Calculated properties

r2SCAN predicts that lanthanum on the europium site in EuFe₂Si₂ (No. 139) (substitution level 1/5) (remark: doubtful) has a mean density of states in a window of roughly ±0.4 eV centred on EF of 1.311 states/eV per atom, a spin polarisation in the vicinity of the Fermi level of 55.91 %, a net μ_spin per cell of 43.53 μB and a highest spin magnetic moment among all atomic sites of 6.721 μB.

PBEsol gives Hf₃TiV₂Ta₄C₁₀ (No. 6) a mean density of states in a window of roughly ±0.4 eV centred on EF of 0.317 states/eV per atom and an enthalpy of mixing ΔH_mix from the R3m end members Ti₂VTa₂C₅ and Hf₂VTa₂C₅ of 5.826 meV/atom.